How well do first-principles methods describe Zr5Ga3 (P63/mcm)?

### Lattice constant a
| source | value | notes |
|---|---|---|
| r2SCAN meta-GGA | 8.098 Å | calculated |
| experiment | 8.04 Å | Mn5Si3 type |

### Band gap
| source | value | notes |
|---|---|---|
| DFT (PBE) | 0.00 eV | calculated |
| r²SCAN+rVV10 | 0.00 eV | calculated |
| r2SCAN meta-GGA | 0.00 eV | calculated |
| experiment | 0 eV | D8_8 (Mn5Si3 type), a metal, no gap |

### Lattice constant c
| source | value | notes |
|---|---|---|
| r2SCAN meta-GGA | 5.748 Å | calculated |
| experiment | 5.738 Å | D8_8 |
| experiment | 5.71 Å | hexagonal D8_8 |